Simulation summary

hybrid DFT (HSE06) predicts that a S dopant on an O site in monoclinic hafnium oxide (charge -1, spin 1/2, on the O site with 3 Hf at a mean 2.08 Å, about C1 symmetry, nucleus: Hf with 7 O at 2.06 to 2.27 Å, 3.13 Å from the atom with the most spin) (remark: hardly checked against measurements for such a metal; the orbital term is left out, and may be large; the isotropic part lacks core polarization) has a principal ¹⁷⁷Hf hyperfine value (smallest in size) of -10.4 MHz, a principal ¹⁷⁷Hf hyperfine value (middle in size) of -26.2 MHz and a principal ¹⁷⁷Hf hyperfine value (largest in size) of -30.7 MHz.